{"formula": "wurtzite gallium mononitride", "sg": "P63mc", "case": "manganese incorporated on the gallium sublattice adjacent to tin incorporated on the gallium sublattice, charge 0, spin 5/2, about C1 symmetry, nucleus: Ga with 4 N at 1.90 to 1.98 Å, 3.23 Å from the atom with the most spin, the lower in isotropic coupling's size of 2 such", "xc": "PBEsol on HSE06 geometries", "remark": "the isotropic part lacks core polarization", "isotropic ⁶⁹Ga hyperfine coupling a [MHz]": 12.7, "axial ⁶⁹Ga hyperfine coupling b (A∥ = a + 2b) [MHz]": 0.72}